DFT results

r2SCAN+rVV10 run on SiC6P2H18Cl4 (P21/c), (11-1)-oriented surface finished: E_surf = 0.14 J/m^2
r2SCAN0 run on Ba24Sr11ZnO36 (Pm) finished: volumetric mass density = 5.76 g cm⁻³, energy relative to competing phases = 40 meV/atom